- SrAs2S4 [P1]: AM05 volume 26.1 Å³ per atom
- ThCd2 [P6/mmm], (10-11) slab, 15.9 Å slab: rev-vdW-DF2 work function 3.90 eV
- La3As2S [Immm], (100) slab, 8.5 Å slab: LDA density of states within about 0.2 eV of the Fermi level 0.527 states/eV per atom
- Ti6Ga2C [P4/mmm], Ta dopant on a Ti site (Ta_Ti) (12-fold site), sublattice concentration 1/24: PET-MAD-S 1.6 (machine-learned potential) substitution energy 0.31 eV
- stannite CCdTS, Te dopant on a Cd site (Te_Cd), sublattice concentration 1/4: r2SCAN lattice constant a 5.633 Å, lattice constant c 10.90 Å, mean distance from the doped site to its 4 nearest neighbours 2.830 Å, change in volume per atom 1.954 %
- Co3CuS8 [R-3]: HSE06 density of states within about 0.4 eV of the Fermi level 0.319 states/eV per atom
- NiBi4 [P4/nbm], (100) slab, 9.7 Å slab: SG4 density of states within about 0.2 eV of the Fermi level 0.566 states/eV per atom
- La4CoBi2 [I4/mmm], (100) slab, 9.9 Å slab: HISS work function 2.87 eV
- lanthanum yttrium oxide (LaYO3) [P-6m2], neutral O monovacancy (V_O), 30-atom host supercell: r2SCAN (remark: doubtful: the moment doesn't fit the electron count, so bands are partly filled on this k-mesh) net spin moment of the cell 0.877 μB, largest spin moment on one atom 0.040 μB
- UPd2S4 [C2/c]: LDA largest spin moment on one atom 1.606 μB
- V3Mo3Si2 [R32]: r2SCAN lattice constant a 6.753 Å, lattice constant c 8.270 Å, density 7.577 g/cm³, mean distance to the nearest neighbour 2.449 Å, shortest distance between two atoms 2.388 Å
- manganese disilicide (MnSi2), slab cut parallel to the (001) plane, approx. thickness 15 Å, Sn instead of the outermost Si: PBEsol mean distance to the nearest neighbour 2.457 Å, height between the outermost atoms 14.68 Å, distance from a replaced site to the nearest atom of the rest of the film 2.917 Å
- VHf4TaC6 [P1]: HSE06 density of states within about 0.4 eV of the Fermi level 0.239 states/eV per atom
- PuRu2Si2 [I4/mmm], Hf dopant on a Pu site (Hf_Pu), sublattice concentration 1/5: LDA (remark: doubtful: it includes the strain energy of another functional's geometry) substitution energy -0.10 eV
- Y2CN2O2 [P-3m1], (11-20) slab, 9.2 Å slab: HSE06 calculated smallest direct gap 4.047 eV
- orthorhombic bismuth metasilicate [Cmc2_1], Ge dopant on a Si site (Ge_Si), sublattice concentration 1/4: evGW0@r²SCAN calculated widest gap near the Fermi level 4.135 eV, calculated gap between filled and empty levels 4.135 eV
- L21 ScNi2Ga, (110) slab, 10.5 Å slab: PBEsol surface energy 1.57 J/m²
- LiTlSe2 [I-42d], (110) surface, 8.4 Å film: HSE06 mean distance to the nearest neighbour 2.531 Å, distance between the film's outermost nuclei 6.937 Å, shortest distance between two atoms 2.475 Å
- beta-gallium(II) sulfide [P6_3/mmc], Sn dopant on a Ga site (Sn_Ga), sublattice concentration 1/16: r²SCAN+D3(BJ) lattice constant a 3.595 Å, lattice constant c 15.54 Å, mean distance from the doped site to its 4 nearest neighbours 2.530 Å, change in volume per atom 1.075 %
- KNbO3 [Amm2], C substituting for O (6-fold site), 1 in 18: HSE06 (remark: doubtful: differences from other cells or methods may come from unequal k-meshes, smearings or other settings) largest spin moment on one atom 1.122 μB
- Ga2Al3PAs4 [R3m]: PET-MAD-S 1.6 (machine-learned potential) (remark: without LO-TO splitting) highest zone-center phonon 436 cm⁻¹
- Ta16Cu2Au2Al3Ga [I422]: PET-MAD-S 1.6 (machine-learned potential) bulk modulus 189 GPa
- Ge7S2SeTe4 [Cm], Bi substituting for Te (site 4 of 4), 1 in 12: r2SCAN (remark: doubtful: it relaxed to a cell whose proportions differ from the given one's by over 8%) substitution energy 1.43 eV
- HgZn4S2Te3 [R3m], (11-20) slab, 6.2 Å slab: HSE06 calculated smallest direct gap 2.377 eV